Calculated properties

Within GGA-PBEsol, a two-dimensional (2D) nanosheet of Hf1 Se8 Sn2 Zr1 (remark: without LO-TO splitting) is found to have a top optical phonon of 238 cm-1.
Within GGA-PBE, Ni4 Si3 Sn1 V4 (P-43m, No. 215) (under uniaxial strain of -1.6% in the [111] direction) is found to have a volume of 14.4 Å³/atom.
Within PET-OMat-S (machine-learned potential), cubic spinel ZnIn2O4 (remark: without LO-TO splitting) is found to have a top optical phonon of 554 cm-1.
Ag1 Cu7 O4 (P2/m, No. 10) was studied in WC, where its volume equals 13.2 Å³/atom.
hexagonal WC was studied in GGA-PBE, where its lowest optical phonon at the zone centre (negative if imaginary) equals 576.2 cm⁻¹.
Within HSE06@PBE, a two-dimensional (2D) nanosheet of Ge1 S4 Sn3 (remark: doubtful) is found to have an ionization energy of 5.01 eV.
Ba2 O6 Sn1 Ti1 (P4mm, No. 99) (sheared by +1.5% between the [001] and [100] axes) was studied in r²SCAN, where its mean distance to the nearest neighbour equals 2.139 Å, its shortest distance from Ti to its first shell of neighbours equals 1.827 Å and its longest distance from Ti to its first shell of neighbours equals 1.985 Å.
Within MACE-MPA-0 (machine-learned potential), Cr1 La1 O6 Te1 (P-31m, No. 162) is found to have a transverse speed of sound in a polycrystal of 2.205 km/s and an elastic Debye temperature of 302.6 K.
Al4 Mn1 (Im-3m, No. 229) (in the unit cell of MnGa4) was studied in DFT-LDA, where its net moment equals 0.00 μB/atom.
Within GGA-PBE, C1 Si1 (P3m1, No. 156) ((0001) plane strained biaxially by -0.75%) is found to have a lattice constant a of 3.071 Å, a lattice constant c of 12.68 Å, a density of 3.215 g/cm³, a mean distance to the nearest neighbour of 1.884 Å, a shortest distance from Si to its first shell of neighbours of 1.883 Å and a longest distance from Si to its first shell of neighbours of 1.902 Å. When unstrained C1 Si1 (6H + 15R) is measured, the density is 3.22 g/cm³ (ceramic, hot-pressed, Archimedes water immersion).
MgSiO3 (Cm) (at 5 GPa) was studied in r²SCAN, where its longest distance from Si to its first shell of neighbours equals 1.835 Å and its change in volume equals -7.080 %.
In2Ge2O5 (P-3m1) was studied in SevenNet-l3i5 (machine-learned potential) (remark: doubtful: it includes the strain energy of another functional's geometry), where its energy of formation equals -1.04 eV/atom.
Cd1 Hg1 Mg1 Se3 (P3m1, No. 156) ((11-20) plane strained biaxially by -0.8%) was studied in GGA-PBEsol, where its volume equals 27.5 Å³/atom.
Cd1 Ni1 O2 (Pmmm, No. 47) was studied in GGA-PBE, where its largest spin moment on one atom equals 1.423 μB.
Hf5 N6 Zr1 (P2/m, No. 10) (under uniaxial strain of +1% in the [010] direction) was studied in PET-MAD-S 1.6 (machine-learned potential), where its volume equals 11.8 Å³/atom.
Within GGA-PBE, O8 Si3 Sn1 (C2, No. 5) is found to have a mean electron mass of 0.83 m_e.
Nb2VRe (P2/m) was studied in rev-vdW-DF2, where its calculated band gap equals 0.00 eV.
N3 Ti2 Zr1 (I4/mmm, No. 139) ((001) plane strained biaxially by -2%) was studied in r²SCAN, where its volume equals 10.2 Å³/atom.
Within GGA-PBEsol, Li4NCl (R-3m) (-3% biaxial strain in the (0001) plane) (remark: without LO-TO splitting) is found to have a top optical phonon of 638 cm-1.
Au1 Cu9 In2 (Cmmm, No. 65) (P = 6 GPa) was studied in AM05, where its density of states within about 0.4 eV of the Fermi level equals 0.308 states/eV per atom.
tetragonal ZrOS (P4/nmm, No. 129) (-3% strain along the [110] axis, no transverse cell relaxation) was studied in PET-OMAD-S (machine-learned potential) (remark: without LO-TO splitting), where its top optical phonon equals 616 cm-1.
Within GGA-PBE, TiAl2 (Cmmm) (+1.5% uniaxial strain along [001]) is found to have a calculated band gap of 0.00 eV.
Within rigid-ion Morse (force field), cubic BaZrO3 (Pm-3m, No. 221) (relaxed from Pm-3m) is found to have a bulk modulus of 180 GPa.
Al1 Ga1 O3 (Cm, No. 8) ((001) plane strained biaxially by +1%) was studied in GGA-PBEsol, where its lattice constant a equals 12.16 Å, its lattice constant b equals 3.013 Å, its lattice constant c equals 5.708 Å, its density equals 4.737 g/cm³, its mean distance to the nearest neighbour equals 1.832 Å and its shortest distance from Ga to its first shell of neighbours equals 1.821 Å.
Ge2 Ni1 Pd1 (Pmn21, No. 31) was studied in GGA-PBE, where its energy of formation equals -0.29 eV/atom.
S1 Te1 W1 (P-3m1, No. 164) ((0001) plane strained biaxially by -0.75%) was studied in GW (G0W0@PBE), where its calculated smallest direct gap equals 1.886 eV.
Within PBE+D3, Ca1 Ga1 Ge1 H1 (P3m1, No. 156) is found to have a calculated smallest direct gap of 0.848 eV.
delta-GaSe ((0001) plane strained biaxially by +1.2%) was studied in PBE+D3(BJ), where its lowest optical phonon at the zone centre (negative if imaginary) equals 12.89 cm⁻¹.
Within GGA-PBEsol, a two-dimensional (2D) nanosheet of Ge1 S8 Sn3 (uniaxial strain εxx = +2%, x ∥ shortest lattice vector) is found to have an ionization energy of 6.69 eV.
γ-InSe (under uniaxial strain of +1.6% in the [11-20] direction) was studied in PBE+D3(BJ), where its lattice constant a equals 4.040 Å, its lattice constant c equals 24.79 Å, its density equals 5.457 g/cm³, its mean distance to the nearest neighbour equals 2.661 Å, its shortest distance from In to its first shell of neighbours equals 2.660 Å and its longest distance from In to its first shell of neighbours equals 2.795 Å. As measured, unstrained InSe (rhombohedral, R3m) has a density of 5.59 g/cm³. As measured, unstrained InSe (γ-3R, R3m) has a = 4, c = 24.946 Å (single crystal).
Ge4 S1 Se3 (Pm, No. 6) (under uniaxial strain of +1% in the [001] direction) was studied in rev-vdW-DF2, where its longest distance from Se to its first shell of neighbours equals 2.603 Å and its mean transverse strain equals -0.123 %.
Pb1 S1 Se1 Sn1 (R3m, No. 160) was studied in GGA-PBEsol, where its shear modulus (Hill average) equals 32.21 GPa, its Young's modulus (Hill average) equals 81.38 GPa, its elastic constant C11 equals 97.94 GPa, its elastic constant C12 equals 29.32 GPa, its elastic constant C13 equals 44.67 GPa and its elastic constant C33 equals 82.64 GPa.